Calculated properties

Compound & Case & Theory & Remark & Result \\
\hline
HfSiO4 with an amorphous structure & reaction Si-O + NH3 → Si-NH2 + H-O of one molecule with one Si-O bond, in the reaction product of one representative 1.59 Å bond between the attacked Si, bound to 4 O, and the leaving O, bridging 1 Si and 1 Hf at 157° & r2SCAN+rVV10 & a learned potential made the glass; other bonds change too; the attacked bond doesn't fully break & Bader charge of the attacked Si 3.20 e; Bader charge of the leaving O -1.40 e; Bader charge of the molecule's N -1.57 e; Bader charge of the transferred H 0.64 e \\
carbon-bridged OSG (SiCOH) with bridging CH2:O = 1:3 (model Si32C16O48H32) & reaction Si-C + HBr → Si-Br + H-C of one molecule with one Si-C bond, single typical site prior to adsorption: bond length 1.84 Å, Si to be attacked with 3 O and 1 C neighbors, departing C with 2 H and 2 Si neighbors at 110°, 110° and 110° to the bond & r2SCAN+rVV10 & the glass is a bond-switching model & Bader charge of the attacked Si 3.15 e; Bader charge of the leaving C -1.45 e \\
densified a-SiO2 & reaction Si-O + NH3 → Si-NH2 + H-O of one molecule with one Si-O bond, state: before adding the molecule, site: one bond picked for low ETS, r = 1.65 Å, attacked Si coordination: 4 O, leaving O coordination: 2 Si at 123° to the bond & r2SCAN+rVV10 & the glass is a bond-switching model & Bader charge of the attacked Si 3.26 e; Bader charge of the leaving O -1.62 e \\
borophosphosilicate glass with three B and two P to 14 Si (modelled as Si28B6P4O75) & reaction Si-O + CH3OH → Si-OCH3 + H-O of one molecule with one Si-O bond, at one 1.64 Å bond picked for a low product, with the attacked Si bonded to 4 O, and the leaving O to 1 P and 1 Si at an angle of 137° to the bond, at the transition state & r2SCAN+rVV10 & the glass is a bond-switching model & Bader charge of the attacked Si 3.26 e; Bader charge of the leaving O -1.52 e; Bader charge of the molecule's O -1.34 e; Bader charge of the transferred H 0.68 e \\
Si44O66 model of amorphous SiOₓ with x = 1.5 & reaction Si-O + NH3 → Si-NH2 + H-O of one molecule with one Si-O bond, in the final state of the reaction at Si in 4-fold O coordination, cleaving a typical 1.61 Å bond to O that linked 2 Si at an angle of 165° & r2SCAN+rVV10 & the glass is a bond-switching model; other bonds change too & Bader charge of the attacked Si 3.22 e; Bader charge of the leaving O -1.47 e; Bader charge of the molecule's N -1.67 e; Bader charge of the transferred H 0.65 e \\
amorphous SiO2 with one OH group to six Si (modelled as Si36O75H6) & reaction Si-O + CH3OH → Si-OCH3 + H-O of one molecule with one Si-O bond, at one 1.63 Å bond picked for a low transition state, with the attacked Si bonded to 4 O, and the leaving O to 2 Si at an angle of 138° to the bond, in the product & r2SCAN+rVV10 & the glass is a bond-switching model & Bader charge of the attacked Si 3.26 e; Bader charge of the leaving O -1.52 e; Bader charge of the molecule's O -1.38 e; Bader charge of the transferred H 0.69 e \\
amorphous H12Si108 (a-Si:H, 10 at.% H) & reaction Si-Si + HBr → Si-Br + H-Si of one molecule with one Si-Si bond, at one 2.35 Å bond picked as typical, with the attacked Si bonded to 4 Si, and the leaving Si to 4 Si at angles of 98°, 100° and 102° to the bond, in the product & r2SCAN+rVV10 & a learned potential made the glass; the molecule splits at another bond first & Bader charge of the attacked Si 0.00 e; Bader charge of the leaving Si 0.69 e; Bader charge of the molecule's Br -0.69 e; Bader charge of the transferred H -0.63 e \\
Si4O5N2 with an amorphous structure & reaction Si-O + HBr → Si-Br + H-O of one molecule with one Si-O bond, transition state of attack on Si bonded to 3 O and 1 N at one representative 1.61 Å bond, displacing O bonded to 2 Si at 149° to that bond & r2SCAN+rVV10 & a learned potential made the glass; the attacked bond doesn't fully break & Bader charge of the attacked Si 3.16 e; Bader charge of the leaving O -1.54 e; Bader charge of the molecule's Br -0.70 e; Bader charge of the transferred H 0.70 e \\